Calculated properties

Crystal; Symmetry; System; Theory; Remark; Total magnetization of the cell [μ_B]
Ru₅Co₃Ge₂Si₆; P4mm; nickel replacing silicon (site 4 of 6), x_Ni = 16.7%; r²SCAN; doubtful; 4.417